Calculated properties

| formula | symmetry | system | functional | electron affinity (EA) [eV] |
|---|---|---|---|---|
| monoclinic CuGaSeTe | Cc, monoclinic | (110)-oriented surface, Cu termination above Te, from the bulk band edges | HSE06 hybrid DFT | 3.97 |
| CaFe2O(BO3)2 | R32 | (0001) surface, ending in half a plane of Ca over O3B, from the bulk band edges | r2SCAN+U | 1.59 |
| Sr10(PO4)6S | P-3 | (01-11) surface, ending in O over Sr and O, from the bulk band edges | r2SCAN meta-GGA | 0.72 |
| LaMnN2 | Pmmn | (001) surface, ending in N over La, from the bulk band edges | HSE06 hybrid DFT | 2.10 |
| orthorhombic SrY2O4 (strontium yttrium oxide) | Cmcm, orthorhombic | (001)-oriented surface, O termination above Y, from the bulk band edges | r2SCAN meta-GGA | 1.80 |
| cubic As2Sr4Te | Fd-3m, cubic | (100)-oriented surface, a half-occupied layer of Te termination above 2 Sr, from the bulk band edges | r2SCAN+rVV10 | 2.45 |
| triclinic KSb2Se4 | P-1, triclinic | (001)-oriented surface, Sb termination above Se, from the bulk band edges | HSE06 hybrid DFT | 3.32 |
| orthorhombic O4SnTi | Cmmm, orthorhombic | (010)-oriented surface, O termination above TiSnO2, from the bulk band edges | HSE06 hybrid DFT | 4.93 |